DFT results

We ran r²SCAN on a (001) slab of 6H-perovskite Ba3CaSb2O9 (terminated by a half-occupied layer of BaO over O and Sb, from the bulk band edges) and found that its electron affinity is 1.95 eV.
We ran HSE06 on a (10-10) slab of NaTb(SO4)2·H2O in No. 152 (terminated by O over 3 O, from the bulk band edges) (remark: 4f levels left out) and found that its electron affinity is 1.06 eV.
When a (010) slab of barium magnesium titanium oxide (BaMg2Ti2O7) in No. 44 (terminated by TiO2 over O, from the bulk band edges) is calculated with HSE06, the electron affinity is 2.68 eV.
When a (110) slab of cadmium beryllium sulfide (Cd3BeS4) in No. 121 (terminated by CdBeS2 over S, from the bulk band edges) is calculated with HSE06, the electron affinity is 4.10 eV.
When the (110) surface of NiSi3P4 in I-42m (ending in NiSiP2 over Si2P2, from the bulk band edges) is calculated with HSE06, the electron affinity is 4.76 eV.
When a (010) slab of C10H12Br10S8 in No. 2 (terminated by 2 H over S, from the bulk band edges) is calculated with HSE06, the electron affinity is 4.04 eV.
When a (100) slab of cesium rubidium bismuth fluoride (Cs2RbBiF6) in No. 225 (terminated by a half-occupied layer of Cs over F, from the bulk band edges) is calculated with HSE06, the electron affinity is -0.45 eV.
When the (121) surface of Ca3GeO in Pnma (ending in 4 Ca over Ca, from the bulk band edges) is calculated with HSE06 (remark: The ionisation energy lies outside the usual range, so it may be wrong), the electron affinity is 1.09 eV.
We ran r2SCAN+rVV10 on a (001) slab of barium zinc sulfide (Ba2ZnS3) in No. 62 (terminated by Ba over S, from the bulk band edges) and found that its electron affinity is 1.87 eV.
When the (0001) surface of Na2Mn3Cl8 in R-3m (ending in Na over 4 Cl, from the bulk band edges) is calculated with HSE06, the electron affinity is 1.08 eV.
We ran r2SCAN+rVV10 on a (10-10) slab of cadmium sulfide (CdS) in No. 186 (terminated by a half-occupied layer of Cd2S2 over CdS, from the bulk band edges) and found that its electron affinity is 4.90 eV. As measured, CdS (wurtzite, P63mc) has an electron affinity of 4.73 eV.
When the (11-20) surface of KAlSiO4 in P31c (ending in O over O and KAlSiO, from the bulk band edges) is calculated with HSE06, the electron affinity is 2.02 eV.
When a (20-1) slab of strontium ruthenium oxide (SrRuO3) in No. 8 (terminated by Sr over O, from the bulk band edges) is calculated with r²SCAN, the electron affinity is 2.37 eV.
We ran r2SCAN+rVV10 on the (001) surface of Ba2TeF2 in I4/mmm (ending in half a plane of Te over Ba, from the bulk band edges) and found that its electron affinity is 3.28 eV.
When the (0001) surface of FeAl2F9 in P-3m1 (ending in half a plane of F over Al, from the bulk band edges) is calculated with r2SCAN+U, the electron affinity is 7.69 eV.
When a (101) slab of chalcopyrite AgAlTe2 (terminated by Ag over Te, from the bulk band edges) is calculated with HSE06, the electron affinity is 3.42 eV.
We ran r²SCAN on a (010) slab of intermetallic K3AuSn4 in No. 59 (terminated by K over Sn, from the bulk band edges) (remark: The ionisation energy lies outside the usual range, so it may be wrong) and found that its electron affinity is 1.08 eV.
We ran r²SCAN on a (110) slab of mercury zinc sulfide (Hg2ZnS3) in No. 36 (terminated by HgS over HgS, from the bulk band edges) and found that its electron affinity is 5.07 eV.
When a (110) slab of stannite Cu2ZnSnS4 (terminated by ZnSnS2 over Cu2S2, from the bulk band edges) is calculated with HSE06, the electron affinity is 4.52 eV.
We ran r²SCAN on a (11-1) slab of Ag4P2S7 in No. 15 (terminated by Ag over S, from the bulk band edges) and found that its electron affinity is 3.35 eV.
We ran HSE06 on the (10-11) surface of calcite-type VBO3 in R-3c (ending in half a plane of BO over O, from the bulk band edges) and found that its electron affinity is 4.33 eV.
When a (01-15) slab of zirconium ruthenium antimonide (Zr2Ru3Sb2) in No. 160 (terminated by Ru over Zr and Ru, from the bulk band edges) is calculated with HSE06, the electron affinity is 2.66 eV.
When a (010) slab of ordered Ba0.5Ca0.5Ga2O4 in No. 44 (terminated by Ga2O3 over Ga2O3, from the bulk band edges) is calculated with HSE06, the electron affinity is 2.83 eV.
When a (001) slab of SrGe2B2O8 in No. 62 (terminated by SrO3 over 2 B, from the bulk band edges) is calculated with r²SCAN, the electron affinity is 2.52 eV.